Compound	Case	Method	Remark	Result
amorphous SiO2 with 4.1 OH/nm²	tetrakis(dimethylamido)hafnium adsorbed on a full inhibitor layer of acetic acid (bound by AcOH + OH* → C2H3O2* + H2O; 3.4 per nm²), in-plane cell area 1.45 nm², pressure of the gas 10 Pa	transition-state theory on optB88-vdW//r2SCAN+rVV10	not checked against measurements; one patch of a glass that a learned potential made; the slab has a lower form; with estimated vibrations	log10 θ_eq of the intact molecule at 250 °C, neglecting reactions -7.1
gaseous Sn(dmamp)	name: (1-dimethylamino-2-methyl-2-propoxo)tin	binary-encounter-Bethe (BEB) theory on Hartree-Fock orbitals with an ωB97M-V threshold	not checked against measurements	electron-impact total ionization cross section (TICS) at 8 eV 1.22 Å²; electron-impact total ionization cross section (TICS) at 10 eV 2.05 Å²; electron-impact total ionization cross section (TICS) at 12 eV 3.03 Å²; electron-impact total ionization cross section (TICS) at 15 eV 4.94 Å²; electron-impact total ionization cross section (TICS) at 20 eV 9.49 Å²; electron-impact total ionization cross section (TICS) at 30 eV 16.4 Å²